LDA on r²SCAN+rVV10 geometries predicts that a Pca2_1 HfO2 (110) slab in vacuum (4 cation layers) (bulk polarization along c, pristine surfaces) (remark: not checked against measurements; it may have no barrier to the lower form; only metastable) has a surface energy (mean of both faces) of 1.79 J/m^2, an energy with respect to the bulk monoclinic (P21/c) phase of 1070.1 meV per cation and an absolute difference in E_vac between the top and bottom surfaces of 0.00 eV.
RPBE predicts that Al transport along the (11-24)/[1-100] symmetric tilt grain boundary in hexagonal close-packed Ru (remark: the same calculation in r2SCAN missed its lab check) has a segregation energy from the energetically most favorable site in bulk ruthenium (negative if exothermic) of -0.50 eV.
r2SCAN predicts that an O atom (bonded to 3 Zn at 1.83 to 1.97 Å) in amorphous Ga-Zn oxide (Ga:Zn = 1:2) (defect-free, quenched sample 4) (remark: such values missed their lab check; a learned potential made the glass) has a C_Q(¹⁷O) of 5.18 MHz and a quadrupole asymmetry parameter η of 0.88.
PBEsol gives wurtzite BeO containing 41.7 at.% zinc relative to total cations (stress-free, single Be28Zn20O48 special quasirandom structure, collective polarization reversal through the hexagonal-BN-like intermediate) (remark: the same calculation in r2SCAN+rVV10 missed its lab check; real films switch at far lower fields) an Ec (intrinsic, max. path slope, forward) of 35.5 MV/cm and a homogeneous-switching coercive field from the path's steepest slope, backward of 34.5 MV/cm.
HISS gives Os on the Cd site in zinc-blende CdTe (M_tot = 1 μ_B at q = +1, M_tot = 2 μ_B at q = 0) (remark: the spin is unsure; such values missed their lab check) a Franck–Condon shift dFC in charge state +1, from the geometry of charge state 0 of 0.29 eV, a mean number of phonons emitted (Huang–Rhys factor) on relaxing in charge state +1 from the charge 0 geometry of 31, an effective phonon energy ħΩ in charge state +1, along the +1/0 configuration coordinate of 9 meV, a Franck–Condon shift dFC in charge state 0, from the geometry of charge state +1 of 0.29 eV, a mean number of phonons emitted (Huang–Rhys factor) on relaxing in charge state 0 from the charge +1 geometry of 31 and an effective phonon energy ħΩ in charge state 0, along the +1/0 configuration coordinate of 9 meV.
r2SCAN gives the coherent twin boundary on (111) in GaSb in F-43m (a rotation twin) an excess volume per unit fault area, ΔV/A of 0.01 Å and a change in electron potential energy across the fault in the direction of the cation face of -0.008 eV.
r²SCAN ΔSCF on HSE06 geometries predicts that an N atom (bonded to 2 Al at 1.93 to 2.10 Å and 2 Ga at 1.93 to 1.96 Å; 3.2 Å from the defect's centre; 0.8 Å into the Al0.25Ga0.75N from the interface at the N face (000-1) of Al0.25Ga0.75N) at an N dangling bond (backed by three Al) (charge -1; 1.3 Å into the Al0.25Ga0.75N from the interface at the N face (000-1) of Al0.25Ga0.75N) in a stack of Al0.25Ga0.75N(0001)–Al2O3 interface structure (remark: atoms' shifts narrowly missed their lab check; one small model of the interface; the glass has partly ordered) has a shift in the nitrogen 1s core-electron binding energy from its mean inside the pristine Al0.25Ga0.75N of -0.71 eV.
ωB97M-V/SMD//B3LYP-D4 gives Si-N cleavage by aqueous HO2⁻ (O-O bond preserved) in a Si(CH3)2(NH2)-NHSiH3 cluster representing SiCN (1 M etchant, 3 more waters treated explicitly, associative channel) (remark: this method missed its lab check) an electronic energy of the reactant complex relative to the isolated reactants of -42.7 kJ mol⁻¹, an electronic energy of the first transition state (Si-O bond formation) relative to the separated reactants of -9.5 kJ mol⁻¹, an electronic energy of the adduct intermediate relative to the separated reactants of -22.1 kJ mol⁻¹, a relative electronic energy of transition state 2 (Si-N scission and H transfer, separated reactants as zero) of 11.3 kJ mol⁻¹ and a product complex (PC) electronic energy relative to infinitely separated reactants of -61.9 kJ mol⁻¹.
binary-encounter-Bethe (BEB) theory on G0W0 levels//ωB97X-D3(BJ) gives gaseous ReBr3 (name: rhenium tribromide) (remark: not checked against measurements) a maximum total electron-impact ionization cross section of 18.5 Å² and an energy of the electron-impact ionisation cross-section maximum of 62 eV.
TASK gives an N vacancy near the Si3N4/GaN interface, polar faces of GaN (1.4 Å from the Si3N4/Ga-face GaN(0001) interface (interface 1), on the GaN side) (remark: one site in one model; a lower state of another sort isn't counted; the same calculation in HSE06 missed its lab check) an ε(0/-1) − E_VBM, GaN of 2.79 eV.
rev-vdW-DF2//r²SCAN+rVV10 gives the ligand transfer F* + SiBr4 → Br* + SiFBr3, which hands Br to a top Hf atom (originally bonded to 6 F) on amorphous HfF4 (1.39 nm² cell) (remark: r2SCAN+rVV10 missed its lab check on barriers; one site of one small amorphous model) an intrinsic barrier from the adsorbed state of 0.68 eV, an apparent activation barrier relative to the separated reactants of 0.27 eV, an energy barrier of the back reaction from the adsorbed products of 0.74 eV and an overall barrier height with desorption, max(Ej − Ei) for state j after state i of 0.68 eV.
r2SCAN predicts that Zr-on-Al substitutional defect near the amorphous ZrO2/amorphous Al2O3 heterointerface (d = 1.0 Å from interface 1 into a-Al2O3, local coordination 5 × O) (remark: one site in one model; not converged with the cell's size; the same calculation in HSE06 missed its lab check) has a U_eff = E(q+1) + E(q−1) − 2E(q) at q = 0 of -0.18 eV.
RPBE//r²SCAN+rVV10 predicts that the reaction Hf* + 4 F* + Sn(acac)2(g) → Hf vacancy + HfF3(acac)(g) + SnF(acac)(g) at a top Hf atom (originally bonded to 6 F; already out on the surface, 6.3 Å from its lattice site) on fluorinated monoclinic HfO2(-111), with 18.3 F per nm² (in a rebuilt form of the surface, 1.31 nm² cell) (remark: r2SCAN+rVV10 missed its lab check on which materials etch; the surface has many rebuilt forms, and lower ones may exist; the surface is metastable, as it has a lower form) has a net reaction energy per atom removed of 0.39 eV.
r²SCAN on HSE06 geometries gives N on O's site in bixbyite In2O3 in Ia-3 (charge +2, spin 1/2, about C1 symmetry, nucleus: In with 5 O at 2.09 to 2.19 Å, 3.45 Å from the atom with the most spin) a ¹¹⁵In nuclear quadrupole coupling constant of 276 MHz and a net spin within the atom's Voronoi cell of 0.000 electrons.
DD-RSH-CAM predicts that Ir on Mg's site in MgAl2O4 spinel in Fd-3m (remark: a further charge may be stable) has a highest stable defect charge state of 3 e and a q_min (lowest stable charge state) of -3 e.
HISS gives zinc interstitial near the heterointerface of an amorphous HfO2 film on amorphous InGaZn4O7 (0.5 Å into the amorphous HfO2 from interface 2, bonded to 5 O at charge +2, Fermi level at the VBM of amorphous InGaZn4O7, against hcp Zn) (remark: one site in one model; a hybrid's energy for a metal is a doubtful reference; not checked against measurements) a formation energy, charge state +2 of -7.11 eV.
HSE06 on r²SCAN geometries predicts that an H atom (neighbours Zn at 1.55 Å (which has 2 O), Zn at 1.81 Å (4 O); nearest O at 2.56 and 2.56 Å) at an O vacancy holding two H (charge 0; as two H on metals; the missing O was bonded to 3 In and 1 Ga; nearest metals Ga at 1.9 Å, In at 2.3 Å, In at 2.4 Å, In at 2.8 Å and Zn at 3.3 Å) in low-density a-InGaZnO4 (ρ = 5.53 g/cm³) (remark: such values missed their lab check, which had only other elements; a learned potential made the glass; includes a lasting rearrangement of the glass) has a ²H quadrupole coupling constant C_Q of 0.078 MHz and a quadrupole asymmetry parameter η of 0.28.
rev-vdW-DF2 gives Pt_3 cluster on β-Si3N4(10-10) with 4.5 NH2 and 4.5 NH groups per nm² (putative global minimum, unreacted with the surface) (remark: the same calculation in r2SCAN+rVV10 missed its lab check; an atom lies within the surface; may include a change of the surface itself) an energy per atom to break the cluster up completely into isolated adatoms on the surface of 1.18 eV and an adatom detachment energy (one atom, final state an isolated adatom) of 2.44 eV.
PBEsol + non-self-consistent spin-orbit coupling on rescaled r²SCAN geometries gives a free-standing 0.59 nm thick (001) film of TaAs in I41md (4 atomic layers, unlike faces with the top one Ta-terminated, with 8.4 O atoms/nm² adsorbed in an ordered layer on the top face) a density of states at the Fermi energy per conductor atom of 0.377 states/(eV atom).
B3LYP-D4/C-PCM predicts that the transition state in the aqueous cleavage of the Si-H bond of SiH2(CH3)-H (a cluster model of hydrogen-rich SiC or SiCO) by water (3 further explicit waters, in pure water, direct path with no adduct; at this point: Si-O forms, Si-H breaks and 4 H transfers) has a length of the Si–H bond to the leaving group of 1.673 Å, a magnitude of the unstable-mode frequency of 658 cm^-1, a bond-forming Si–O distance of 1.840 Å and an angle θ between the incipient bond and the bond to the leaving group (LG) of 170 degrees.
rev-vdW-DF2 gives a single Rh-for-Ni substitution in the outermost atomic layer of the Ni-terminated (100) facet of δ-Ni2Si (lattice parameters b < a < c) (remark: this method missed its lab check on pure metals; run without spin, though it may be magnetic) an E_segr from a like site at 4.4 Å depth to this site (negative if exothermic) of 0.17 eV.
r2SCAN predicts that the 90 O atoms in amorphous In-Zn-O with In:Zn = 1:1 (quenched sample no. 6, free of defects) (remark: not checked against measurements; a learned potential made the glass) has a std dev of initial-state ΔBE(O 1s) over atomic sites of 0.29 eV, a lowest O 1s core-electron binding energy (CEBE) shift from the site average in the initial-state picture of -0.81 eV and a ΔBE_max(O 1s) (initial-state approximation, referenced to the site average) of 0.50 eV.
B3LYP-D4/C-PCM predicts that the third transition state in the aqueous cleavage of the Nb-N bond of NbO(OH)2-NHNbO(OH)2 (a cluster model of the oxidised surface of a nitride of Nb) by HF2⁻ (3 further explicit waters, etchant at 1 mol/L, a path on which the metal first binds the new group; at this point: Nb-N breaks) (remark: the vibrations don't confirm a saddle) has a length of the Nb–N bond to the leaving group of 3.409 Å and a magnitude of the unstable-mode frequency of 29 cm^-1.
HSE06 on r²SCAN geometries predicts that a Ga atom (bonded to 5 O; 2.72 Å from the defect) at interstitial H (charge +1; as a hydroxyl; nearest metals In at 2.5 Å, In at 2.5 Å, In at 2.7 Å, Ga at 2.7 Å and Ga at 2.7 Å) in amorphous In-Ga-O with In:Ga = 1:2 (remark: such values missed their lab check; a learned potential made the glass) has a ⁷¹Ga quadrupolar coupling constant C_Q of -16.3 MHz.